Computed values

Within PBEsol ΔSCF on r²SCAN+rVV10 geometries, a surface Mo atom (bonded to O and 10 Mo, and to Cl of the adsorbate; 1.1 Å below the adsorbate-free surface's top heavy atom; one of 2 alike) beside reacted SiH2Cl2 (split into ClH2Si (on O) and Cl (on Mo)) on O(2×1)/Mo(110) with threefold-hollow adsorption at θ_O = 0.5 (surface coverage 0.89 nm⁻²) (remark: its lab check passed, but had no case like this; other products may be lower) is found to have an EB(Mo 3d5/2) (EF = 0, calibrated to one experimental line) of 228.06 eV and a XPS chemical shift of Mo 3d5/2 from the substrate component of 0.16 eV.

the tetragonal (P42/nmc) phase of Hf0.5Zr0.5O2 doped with Y on 6.25% of cation sites, with 1.56% of the O sites vacant for charge compensation (σ = 0, single SQS configuration, Hf15Zr15Y2O63) was studied in DFT-HSE06 (remark: not checked against measurements), where its shortest axis of the pseudocubic unit cell equals 5.083 angstrom, its intermediate pseudocubic lattice constant equals 5.090 angstrom and its max(apc, bpc, cpc) equals 5.173 angstrom.

Within PBEsol at r²SCAN's lattice, substitutional Sr on the Hf site complexed with an interstitial H atom (Sr_Hf–H_i) in HfZrO4 (HZO) [Pc] (polar orthorhombic phase, Hf and Zr in alternate (001) planes, charge -3, C1 symmetry, local vibrational mode: the highest of 3) is found to have a harmonic frequency of 1411 cm⁻¹.

AlCl4 adsorbed on the Al-terminated RuAl(100) surface was studied in optB88-vdW//rev-vdW-DF2 (remark: the same calculation in rev-vdW-DF2 missed its lab check), where its formation energy relative to Al(s), HCl(g) and H2(g) equals -7.90 eV.

an isolated Ru⁰–Sn⁰ atom pair (lowest unrestricted SCF solution located) was studied in scalar-relativistic MP2 (remark: unlike r2SCAN's), where its Nα − Nβ at R = 1 Å equals 0.00, its Nα − Nβ at R = 1.1 Å equals 0.00, its Nα − Nβ at R = 1.2 Å equals 0.00, its Nα − Nβ at R = 1.5 Å equals 2 and its Nα − Nβ at R = 1.8 Å equals 0.00.

The reaction [C4H12NSi]* + Ru(cymene)(chd) → [C4H12NSi]Ru(cymene)* + chd (Ru(cymene)(chd) = (1,3-cyclohexadiene)(p-cymene)ruthenium) at a full inhibitor layer of bis(dimethylamino)dimethylsilane (bound by SiMe2(NMe2)2 + H* → SiC4H12N* + C2H7N; 0.7 per nm²) on methylated amorphous SiO2 (a model of SiOCH), with 2.8 Si-CH3 and 1.4 OH per nm² (1.45 nm² cell) was studied in HSE06-D3(BJ)//r²SCAN+rVV10 (remark: not checked against measurements; from a constrained structure, not a true saddle; one patch of a glass that a learned potential made; the products lie above the transition state; the slab may have a lower form; the top may be a constrained point on the way into the layer), where its apparent barrier (transition state vs. separated reactants) equals 1.60 eV.

Within DFT-r2SCAN, InGaZnO4 (R3m) with Be on 11.1% of the Zn sites (1.4×10²¹ cm⁻³) (crystal with Ga and Zn in separate layers, periodic array of neutral dopants, at the undoped r2SCAN lattice, no spin-orbit coupling) (remark: the same calculation in HSE06 missed its lab check) is found to have a theoretical energy gap change due to doping, between the band edges of host character of 0.084 eV.

Within rev-vdW-DF2, the band of the Si-Cl stretch of Cl bonded to Si (mixed with the motion of the slab's own bonds; one mode per cell) at the reacting site after the step SiHCl3(g) → SiHCl2* + Cl* (at two bonded surface atoms (bare Si and bare Si)) on otherwise hydrogen-covered silicon (110) face (in-plane cell area of 1.3 nm²) (remark: not checked against measurements; the product may have lower forms) is found to have an out-of-plane IR intensity per cell of 2.0 km/mol.